## monoclinic ZrPuRb$_2$Te$_4$ (space group P2/m)
r2SCAN+rVV10 results
local magnetic moment on Pu: 5.13 μB
local magnetic moment on Zr: 0.45 μB

## monoclinic EuSrBr$_4$ (space group P2/m)
r2SCAN+rVV10 results
local magnetic moment on Eu: 6.90 μB

## monoclinic CeRb$_2$CsCl$_6$ (space group P2$_1$/c)
r2SCAN+U results
local magnetic moment on Ce: 0.99 μB

## ludwigite-type Ni$_2$FeO$_5$B
r2SCAN+U results
local magnetic moment on Fe: 3.96 μB